Calculated properties

## gas-phase ion-pair dissociation e⁻ + CF3CHFCHF2 → CF3CHFCHF⁺ + F⁻ + e⁻, parent molecule: 1,1,1,2,3,3-hexafluoropropane
r2SCAN-D4//ωB97X-D3(BJ) results
remark: not checked against measurements
thermodynamic energy threshold E_thr at 0 K: 10.54 eV